InAl2P3 in P3m1, neutral P vacancy (site 4 of 6), 48-atom cell | HSE (remark: doubtful) | net spin magnetisation per cell: 0.500 μ_B | max. atomic spin moment ms: 0.066 μ_B
tetragonal lanthanum orthovanadate, iron incorporated on the vanadium sublattice, substitution level 1/6 | GGA-PBEsol | net spin magnetisation per cell: 3 μ_B | max. atomic spin moment ms: 1.972 μ_B
LiNbO3-type zinc metatitanate in No. 161, chromium incorporated on the titanium sublattice, substitution level 1/8 | vdW-DF2 | net spin magnetisation per cell: 2 μ_B | max. atomic spin moment ms: 1.805 μ_B
V5S8 in C2/m, P substituting for V (site 1 of 3), 20% P | HSE | net spin magnetisation per cell: 7 μ_B | max. atomic spin moment ms: 1.782 μ_B
TiSn2Pt2Se10 in No. 156, antimony incorporated on the platinum sublattice (site 1 of 2), substitution level 1/6 | rVV10 (remark: doubtful) | net spin magnetisation per cell: 0.327 μ_B | max. atomic spin moment ms: 0.023 μ_B
rutile germanium oxide, iridium incorporated on the germanium sublattice, substitution level 1/16 | r²SCAN | net spin magnetisation per cell: 1 μ_B | max. atomic spin moment ms: 0.534 μ_B
titanium(IV) oxide-II, potassium incorporated on the titanium sublattice, substitution level 1/8 | MS-B86bl | net spin magnetisation per cell: 3 μ_B | max. atomic spin moment ms: 0.718 μ_B
B3P2Sb in P3m1, neutral B vacancy (site 5 of 6), 48-atom cell | GGA-PBEsol (remark: doubtful) | net spin magnetisation per cell: 0.250 μ_B | max. atomic spin moment ms: 0.039 μ_B
MgBeSe2 in No. 122, arsenic incorporated on the selenium sublattice, substitution level 1/16 | r²SCAN | net spin magnetisation per cell: 0.998 μ_B | max. atomic spin moment ms: 0.328 μ_B
Cu2CdSiS4 in No. 31, antimony incorporated on the silicon sublattice, substitution level 1/4 | r²SCAN | net spin magnetisation per cell: 1 μ_B | max. atomic spin moment ms: 0.171 μ_B
molybdic oxide-II in No. 11, cobalt incorporated on the molybdenum sublattice, substitution level 1/8 | rVV10 | net spin magnetisation per cell: 3 μ_B | max. atomic spin moment ms: 1.183 μ_B
MgCrF6 in No. 149, neutral chromium interstitial, 24-site supercell | DFT-LDA | net spin magnetisation per cell: 12 μ_B | max. atomic spin moment ms: 3.054 μ_B
Cd3AsI3 in No. 6, germanium incorporated on the arsenic sublattice, substitution level 1/4 | GGA-PBEsol (remark: doubtful) | net spin magnetisation per cell: 0.331 μ_B | max. atomic spin moment ms: 0.063 μ_B
cinnabar (HgS) in P3221, Fe substituting for Hg, 1 in 12 | r²SCAN+D3(BJ) | net spin magnetisation per cell: 4 μ_B | max. atomic spin moment ms: 3.423 μ_B
β-Ga2Se3 in Cc, Ni substituting for Ga (site 2 of 2), 1 in 12 | GGA-PBEsol (remark: doubtful: the moment doesn't fit the electron count, so bands are partly filled on this k-mesh) | net spin magnetisation per cell: 2.777 μ_B | max. atomic spin moment ms: 1.148 μ_B
AgNCO in No. 63, chlorine incorporated on the oxygen sublattice, 12.5% Cl-doped | rVV10 (remark: doubtful: the moment doesn't fit the electron count, so bands are partly filled on this k-mesh) | net spin magnetisation per cell: 0.832 μ_B | max. atomic spin moment ms: 0.160 μ_B
Cd2HfSnO6 in No. 146, indium incorporated on the tin sublattice, substitution level 1/4 | DFT-LDA (remark: doubtful) | net spin magnetisation per cell: 0.306 μ_B | max. atomic spin moment ms: 0.020 μ_B
AlH3 in Cmcm, Zn substituting for Al (site 1 of 2), 1 in 18 | WC (remark: doubtful: the moment doesn't fit the electron count, so bands are partly filled on this k-mesh) | net spin magnetisation per cell: 0.823 μ_B | max. atomic spin moment ms: 0.104 μ_B
CsSc2F7 in No. 65, neutral vacant fluorine site (site 2 of 3), 30-site supercell | r²SCAN | net spin magnetisation per cell: 1 μ_B | max. atomic spin moment ms: 0.133 μ_B
Sr3Cr2O8 in No. 5, neutral vacant strontium site (8-fold site), 26-site supercell | r²SCAN+rVV10 | net spin magnetisation per cell: 2 μ_B | max. atomic spin moment ms: 0.798 μ_B
Mg4AlNbO8 in F-43m, neutral Mg vacancy, 56-atom cell | WC | net spin magnetisation per cell: 2 μ_B | max. atomic spin moment ms: 0.493 μ_B
Ba3Y4O9 in R3, Pt substituting for Y (site 2 of 4), 1 in 8 | r²SCAN+D3(BJ)-ATM | net spin magnetisation per cell: 1 μ_B | max. atomic spin moment ms: 0.467 μ_B
chalcopyrite silver gallium diselenide, iridium incorporated on the silver sublattice, substitution level 1/8 | r²SCAN (remark: doubtful: the moment doesn't fit the electron count, so bands are partly filled on this k-mesh) | net spin magnetisation per cell: 1.259 μ_B | max. atomic spin moment ms: 0.710 μ_B
Ir7Co in Fm-3m, Cu substituting for Co, 1 in 4 | GGA-PBEsol (remark: doubtful) | net spin magnetisation per cell: 8.553 μ_B